* substitutional S on the Al site at the Σ5 (210)[001] symmetric tilt grain boundary in L1₂-ordered Al3Sc, 1 solute atom per 1.12 nm²: r2SCAN (remark: not checked against measurements) lowest segregation energy, referenced to a substitutional site in bulk Al3Sc (negative values favour segregation) -1.39 eV